* monoclinic zirconium oxide, interstitial H neighboring N on the O site, charge +1, spin 1/2, on the O site with 3 Zr at a mean 2.09 Å, about C1 symmetry, nucleus: Zr with 6 O at 2.05 to 2.23 Å and 1 N at 2.37 Å, 2.37 Å from the atom with the most spin: DD-PBE0 on HSE06 geometries (remark: this charge is never the stable one; the isotropic part lacks core polarization) axial ⁹¹Zr hyperfine coupling b (A∥ = a + 2b) -4.26 MHz
* ordered Hf0.5Zr0.5O2 in Pc, No. 7, C on the O site, polar orthorhombic phase, Hf and Zr in alternate (001) planes, charge -1, spin 1/2, on the O site with 2 Hf and 2 Zr at a mean 2.19 Å, about C1 symmetry, nucleus: Zr with 6 O at 2.04 to 2.32 Å and 1 C at 2.19 Å, 2.19 Å from the atom with the most spin: PBEsol on HSE06 geometries (remark: this charge is never the stable one; the isotropic part lacks core polarization) axial ⁹¹Zr hyperfine coupling b (A∥ = a + 2b) -8.36 MHz